At the r2SCAN-D4//ωB97X-D3(BJ) level, gaseous Cu(O2CH)2 (name: bis(formato)copper) (remark: not checked against measurements; the double hybrid and the other functionals disagree) shows a vertical EA of 1.28 eV, an adiabatic electron affinity EA_ad (anion undergoes rearrangement) of 2.59 eV and a vertical detachment energy of the isomerized anion of 3.88 eV. According to B2GP-PLYP-D3(BJ)//ωB97X-D3(BJ), gaseous Ti(OtBu)2 (name: bis(tert-butoxo)titanium) (remark: not checked against measurements; spin-contaminated) has a vertical EA of 0.37 eV, an adiabatic EA of 0.47 eV and a vertical photodetachment energy of the anion of 0.49 eV. According to PBE0-D3(BJ)//ωB97X-D3(BJ), gaseous GeFI3 (name: fluorotriiodogermane) (remark: not checked against measurements; probably a little low, as the bonds to iodine come out too short) has a vertical EA of 1.56 eV and a vertical photodetachment energy of the anion of 3.15 eV. According to CCSD(T)//ωB97X-D3(BJ), gaseous MnCp (name: (cyclopentadienyl)manganese) (remark: not checked against measurements) has a vertical EA of 0.53 eV, an adiabatic EA of 0.63 eV and a vertical photodetachment energy of the anion of 1.29 eV. According to B2GP-PLYP-D3(BJ)//ωB97X-D3(BJ), gaseous Ru(NH2)2 (name: diamidoruthenium) (remark: not checked against measurements; a ground state's spin is unsure; spin-contaminated) has a vertical EA of 0.59 eV. At the B2GP-PLYP-D3(BJ)//ωB97X-D3(BJ) level, gaseous H2CS (name: thioformaldehyde) (remark: not checked against measurements) shows a vertical EA of 0.24 eV, an adiabatic EA of 0.50 eV and a vertical photodetachment energy of the anion of 0.60 eV. At the ωB97M-V//ωB97X-D3(BJ) level, gaseous Rh(NMe2) (name: (dimethylamido)rhodium) (remark: not checked against measurements; spin-contaminated) shows a vertical EA of 0.51 eV, an adiabatic EA of 0.61 eV and a vertical photodetachment energy of the anion of 0.71 eV. At the B2GP-PLYP-D3(BJ)//ωB97X-D3(BJ) level, gaseous Cu(OH)(dmap) (name: (1-dimethylamino-2-propoxo)(hydroxo)copper) (remark: not checked against measurements; the double hybrid and the other functionals disagree) shows a vertical EA of 1.63 eV, an adiabatic electron affinity EA_ad (anion undergoes rearrangement) of 2.38 eV and a vertical detachment energy of the isomerized anion of 3.84 eV. At the CCSD(T)//ωB97X-D3(BJ) level, gaseous MoHF4 (name: tetrafluorohydridomolybdenum) (remark: not checked against measurements) shows a vertical EA of 2.12 eV, an adiabatic EA of 3.23 eV and a vertical photodetachment energy of the anion of 3.81 eV. At the B2GP-PLYP-D3(BJ)//ωB97X-D3(BJ) level, gaseous Fe(CO)(NO) (name: carbonyl(nitrosyl)iron) (remark: not checked against measurements) shows a vertical EA of 0.94 eV, an adiabatic EA of 1.56 eV and a vertical photodetachment energy of the anion of 2.10 eV. At the ωB97M-V//ωB97X-D3(BJ) level, gaseous AlF2I (name: difluoroiodoaluminium) (remark: not checked against measurements) shows a vertical EA of 0.18 eV, an adiabatic EA of 1.19 eV and a vertical photodetachment energy of the anion of 2.31 eV. According to B2GP-PLYP-D3(BJ)//ωB97X-D3(BJ), gaseous AsI3 (name: arsenic triiodide) (remark: not checked against measurements; probably a little low, as the bonds to iodine come out too short) has a vertical EA of 1.23 eV and a vertical photodetachment energy of the anion of 3.19 eV. According to r2SCAN-D4//ωB97X-D3(BJ), gaseous SiH2 (name: silylene) (remark: not checked against measurements) has a vertical EA of 1.34 eV and a vertical photodetachment energy of the anion of 1.36 eV. At the CCSD(T)//ωB97X-D3(BJ) level, gaseous CoFCl (name: chlorofluorocobalt) (remark: not checked against measurements; spin-contaminated) shows a vertical EA of 2.25 eV, an adiabatic EA of 2.26 eV and a vertical photodetachment energy of the anion of 2.36 eV. At the r2SCAN-D4//ωB97X-D3(BJ) level, gaseous Mn(EtCp) (name: (ethylcyclopentadienyl)manganese) (remark: not checked against measurements) shows a vertical EA of 0.28 eV, an adiabatic EA of 0.33 eV and a vertical photodetachment energy of the anion of 0.91 eV. According to CCSD(T)//ωB97X-D3(BJ), gaseous SiH3SiH (name: silylsilylene) (remark: not checked against measurements) has a vertical EA of 1.48 eV, an adiabatic EA of 1.61 eV and a vertical photodetachment energy of the anion of 1.69 eV. According to PBE0-D3(BJ)//ωB97X-D3(BJ), gaseous BiI2 (name: bismuth diiodide) (remark: not checked against measurements; probably a little low, as the bonds to iodine come out too short) has a vertical EA of 2.07 eV and a vertical photodetachment energy of the anion of 3.35 eV. According to CCSD(T)//ωB97X-D3(BJ), gaseous OsH2 (name: osmium dihydride) (remark: not checked against measurements; spin-contaminated) has a vertical EA of 0.91 eV. According to B2GP-PLYP-D3(BJ)//ωB97X-D3(BJ), gaseous MnF2 (name: manganese difluoride) (remark: not checked against measurements; spin-contaminated) has a vertical EA of 0.90 eV, an adiabatic EA of 0.94 eV and a vertical photodetachment energy of the anion of 0.97 eV. At the CCSD(T)//ωB97X-D3(BJ) level, gaseous VO2 (name: vanadium dioxide) (remark: not checked against measurements; not a one-electron transition, so may not be a spectrum's first strong band) shows a vertical EA of 1.79 eV and a vertical photodetachment energy of the anion of 1.99 eV. At the B2GP-PLYP-D3(BJ)//ωB97X-D3(BJ) level, gaseous MnCl(CO)3 (name: tricarbonylchloromanganese) (remark: not checked against measurements; spin-contaminated) shows a vertical EA of 1.07 eV and an adiabatic EA of 1.34 eV. At the CCSD(T)//ωB97X-D3(BJ) level, gaseous MoMeF (name: fluoro(methyl)molybdenum) (remark: not checked against measurements; spin-contaminated) shows a vertical EA of 0.74 eV. According to ωB97M-V//ωB97X-D3(BJ), gaseous Ru(O2CH) (name: (formato)ruthenium) (remark: not checked against measurements; not a one-electron transition, so may not be a spectrum's first strong band) has a vertical EA of 0.82 eV and a vertical photodetachment energy of the anion of 1.18 eV. At the r2SCAN-D4//ωB97X-D3(BJ) level, gaseous FeI(CO)3 (name: tricarbonyliodoiron) (remark: not checked against measurements; a ground state's spin is unsure; probably a little low, as the bonds to iodine come out too short) shows a vertical EA of 1.71 eV and a vertical photodetachment energy of the anion of 3.28 eV. At the ωB97M-V//ωB97X-D3(BJ) level, gaseous W(CO)(NO) (name: carbonyl(nitrosyl)tungsten) (remark: not checked against measurements; spin-contaminated) shows a vertical EA of 1.74 eV, an adiabatic EA of 1.79 eV and a vertical photodetachment energy of the anion of 1.84 eV. At the CCSD(T)//ωB97X-D3(BJ) level, gaseous Ta(NEt2) (name: (diethylamido)tantalum) (remark: not checked against measurements) shows a vertical EA of 0.20 eV, an adiabatic EA of 0.29 eV and a vertical photodetachment energy of the anion of 0.35 eV. At the B2GP-PLYP-D3(BJ)//ωB97X-D3(BJ) level, gaseous RuOI2 (name: diiodooxoruthenium) (remark: not checked against measurements; a ground state's spin is unsure; probably a little low, as the bonds to iodine come out too short) shows a vertical EA of 2.49 eV. At the B2GP-PLYP-D3(BJ)//ωB97X-D3(BJ) level, gaseous Ni(OAc)2 (name: bis(acetato)nickel) (remark: not checked against measurements; a ground state's spin is unsure) shows a vertical EA of 1.18 eV and an adiabatic EA of 2.02 eV. According to PBE0-D3(BJ)//ωB97X-D3(BJ), gaseous LuBr (name: lutetium monobromide) (remark: not checked against measurements; includes a large, rough spin-orbit shift) has a vertical EA of 0.46 eV. According to PBE0-D3(BJ)//ωB97X-D3(BJ), gaseous S2Cl2 (name: disulfur dichloride) (remark: not checked against measurements) has a vertical EA of 0.61 eV and a vertical photodetachment energy of the anion of 3.38 eV. At the ωB97M-V//ωB97X-D3(BJ) level, gaseous OsI3 (name: osmium triiodide) (remark: not checked against measurements; probably a little low, as the bonds to iodine come out too short) shows a vertical EA of 2.90 eV and a vertical photodetachment energy of the anion of 3.79 eV. At the CCSD(T)//ωB97X-D3(BJ) level, gaseous BH (name: boron monohydride) (remark: not checked against measurements) shows a vertical EA of 0.08 eV.